First-principles data

| crystal | space group | case | method | remark | result |
|---|---|---|---|---|---|
| Zn<sub>7</sub>Zr | Fm-3m | - | HSEsol | - | density of states within about 0.2 eV of the Fermi level 0.402 states/eV per atom |
| PdMnO<sub>4</sub> | P-1 | - | r²SCAN+rVV10 | - | lattice constant a 2.935 Å; lattice constant b 5.119 Å; lattice constant c 5.220 Å; density 5.764 g/cm³; mean distance to the nearest neighbour 1.920 Å |
| Y2ScInN4 | P4/mmm | +1.5% biaxial strain in the (001) plane | r2SCAN meta-GGA | - | strain normal to the (001) plane -0.859 % |
| VTiGe | P4/nmm | - | r2SCAN meta-GGA | - | density of states within about 0.2 eV of the Fermi level 0.527 states/eV per atom; Drude plasma energy (mean over directions) 3.836 eV; Drude plasma energy (in the basal plane) 4.252 eV; Drude plasma energy (along c) 2.826 eV; resistivity times mean free path, ρλ (mean over directions) 13.59 10⁻¹⁶ Ω m²; resistivity times mean free path, ρλ (in the basal plane) 11.65 10⁻¹⁶ Ω m² |
| Ir<sub>2</sub>ZrCa | P4/mmm | - | r2SCAN meta-GGA | - | resistivity from phonons at 300 K (in the basal plane) 4.767 μΩ cm; resistivity from phonons at 300 K (along c) 3.760 μΩ cm; electron-phonon coupling constant λ 0.105; electrons' mean free path at 300 K 38.69 nm |
| AuGeAs<sub>2</sub> | C2/m | +3% biaxial strain in the (100) plane, other dimensions held | r2SCAN meta-GGA | without LO-TO splitting | highest zone-center phonon frequency 248 cm⁻¹ |
| HgPbSe<sub>2</sub> | P3m1 | - | r2SCAN meta-GGA | - | volume 34.0 Å³ per atom |
| Ga2Al2P3Sb | C2 | at 1.5 GPa | DFT (PBEsol) | without LO-TO splitting | highest zone-center phonon frequency 443 cm⁻¹ |
| Ti<sub>5</sub>Te | C2/m | on the lattice of Zr5Te | r²SCAN+SOC | - | density of states within about 0.2 eV of the Fermi level 1.351 states/eV per atom |
| As4S3O | P1 | -3% biaxial strain in the (001) plane | DFT-LDA | - | volume 19.1 Å³ per atom |
| YMg<sub>3</sub> | Pm-3m | - | PET-MAD-S 1.6 (machine-learned potential) | - | volume 25.6 Å³ per atom |
| AlScMnS<sub>2</sub>Se<sub>2</sub> | P1 | - | DFT (PBEsol) | - | volume 24.5 Å³ per atom |
| Zr8AlGa | P4/m | - | DFT (PBEsol) | - | lowest optical phonon at the zone centre (negative if imaginary) 31.66 cm⁻¹ |
| GaBr<sub>2</sub>I | C2/m | - | r²SCAN+rVV10 | - | formation energy -0.51 eV per atom |
| PdCsH<sub>3</sub> | P6<sub>3</sub>/mmc | - | HSE06 hybrid DFT | - | formation energy -0.23 eV per atom |
| ZnMg<sub>3</sub>Se<sub>4</sub> | P4/mmm | - | r2SCAN meta-GGA | - | volume 20.0 Å³ per atom |